compound; symmetry; case; functional; remark; result
Hg2Ca; No. 191; (10-11)-oriented surface, Hg termination above Ca; r2SCAN meta-GGA; -; average surface stress (fxx + fyy)/2 (positive in tension) 0.4 N/m
TiO2; No. 141; Cr interstitial migration, anatase, 3+ charge state, unpaired electrons: 3; r2SCAN meta-GGA; -; migration energy (Em) for three-dimensional transport 1.08 eV
In6TeO12; R-3; C on O's site, site 18f at 0.03 0.18 0.88; r²SCAN with HSE06 band edges; further charges may be stable; "(4+/3+) transition level above the valence band 2.65 eV; (4+/3+) transition level below the conduction band 0.22 eV; (3+/2+) triple donor level above the valence band 2.75 eV; (3+/2+) triple donor level below the conduction band 0.12 eV; (2+/+) double donor level above the valence band 2.81 eV; (2+/+) double donor level below the conduction band 0.06 eV"
C24H32CuN4O6; No. 2; (011)-oriented surface, H (out of 3 H) termination above 2 H (out of 3 H) and 2 H, from the bulk band edges; r²SCAN+rVV10; -; EA 3.20 eV
4H-SiC; -; (N_i + F_C) complex; HSE06 hybrid DFT; "F_C–N_i can rearrange into a lower defect; shallow levels aren't counted"; minimum stable charge 1 e
Ni2ThSi2; No. 139; (103)-oriented surface, Ni termination above Si; r2SCAN meta-GGA; -; γ_surf 1.53 J/m2
AuNa2Sb; No. 63; point defect Cr_Na, in the growth that favours it most; r²SCAN+rVV10 with HSE06 band edges; -; "defect formation energy ΔHD,q (q = +2, EF = EV) 1.27 eV; defect formation energy ΔHD,q (q = +1, EF = EV) 0.96 eV; defect formation energy ΔHD,q (q = 0, EF = EV) 1.18 eV"
ZnSr2TeO6; No. 12; (001)-oriented surface, half a plane of Zn termination above O, from the bulk band edges; HSE06 hybrid DFT; -; EA 2.60 eV
Sr13Ba2; No. 2; point defect Va_Sr⁰, site 1a at 0 0 0, Sr-rich; r2SCAN meta-GGA; -; formation enthalpy 0.86 eV
AgMg2GaTe4; I-42m; Ni on Mg's site, in the growth that favours it most; r²SCAN+rVV10 with HSE06 band edges; -; "defect formation energy ΔHD,q (q = +2, EF = EV) 1.05 eV; defect formation energy ΔHD,q (q = +1, EF = EV) 0.55 eV; defect formation energy ΔHD,q (q = 0, EF = EV) 0.77 eV; defect formation energy ΔHD,q (q = -1, EF = EV) 2.10 eV; defect formation energy ΔHD,q (q = -2, EF = EV) 4.38 eV"
Zn4P6N12S; No. 217; point defect Va_N; r²SCAN with HSE06 band edges; further charges may be stable; "(2-/3-) triple acceptor level above the valence band 5.76 eV; (2-/3-) triple acceptor level below the conduction band 0.07 eV"
gamma-Ge3N4; No. 227; point defect P_N, in equilibrium with the phases into which the crystal would decompose; r²SCAN with HSE06 band edges; further charges may be stable; defect formation energy ΔHD,q (q = -2, EF = EV) 11.85 eV